Cd8Zn3RuTe12 (P1, No. 1) | r2SCAN | net magnetic moment μ: 0.0 μB per atom